Calculations on the α-cristobalite-like CO₂(100) surface (8.0 Å thick layer) with PBE yield an ionization potential (IP) of 7.7 eV.
Calculations on a film with its surfaces parallel to the (11-20) planes of Y₂ScAlO₆ (with a thickness of about 8 Å) with HSEsol yield an ionization potential (IP) of 7.2 eV.